| crystal | symmetry | system | method | remark | ΔEf [eV/atom] | measured |
|---|---|---|---|---|---|---|
| CuGdLaO₄ | Cmcm | - | MACE-MPA-0 (machine-learned potential) | - | -2.78 | - |
| ZnMgI₄ | P2/m | - | MACE-MPA-0+D3(BJ) (machine-learned potential) | - | -1.10 | - |
| AlB₃N₂As₂ | P3m1 | - | SCAN | doubtful: it includes the strain energy of another functional's geometry | 0.17 | - |
| GeHfO₄ | Cmmm | - | rSCAN | - | -2.73 | - |
| CdMnSb₂S₂ | Pm | - | GGA-PBEsol | doubtful | -0.25 | - |
| HfGeSi₂O₈ | Pmm2 | - | GGA-PBE | doubtful: it includes the strain energy of another functional's geometry | -2.22 | - |
| MoSSe | P6₃mc | - | GGA-PBEsol | doubtful: it includes the strain energy of another functional's geometry | -0.81 | - |
| VHf₃CN₃ | Amm2 | FM ordering | WC | doubtful: it includes the strain energy of another functional's geometry | -1.47 | - |
| Ti₂ZrHf₂N₅ | Imm2 | - | PET-OMAD-S (machine-learned potential) | - | -1.92 | - |
| PbFe₂BaO₆ | P4/mmm | - | GGA-PBEsol | - | -1.63 | - |
| NiGe | Pm-3m | - | MACE-MPA-0 (machine-learned potential) | - | -0.05 | - |
| Ti₂ZrBa₃O₉ | Cmmm | - | MACE-MPA-0+D3(BJ) (machine-learned potential) | - | -3.35 | - |
| PdAs₆H₁₂O₄ | C2/m | - | r2SCAN+rVV10 | - | -0.25 | - |
| rhombohedral AlLaO₃ | R3̄c | - | MACE-MPA-0+D3(BJ) (machine-learned potential) | - | -3.58 | formation enthalpy = -1801.6 kJ/mol, or -3.7345 eV/atom (perovskite, 298 K) |
| AlPO₄ | I4̄ | - | GGA-PBEsol | - | -2.73 | AlPO4 (phase not stated): formation enthalpy = -1733.8 kJ/mol (single crystal, 298 K) |
| GeSi₅ | P3m1 | - | r²SCAN | - | 0.01 | - |